Crystal	Theory	Calculated bandgap energy [eV]
diaspore (HAlO2)	PBE	6.06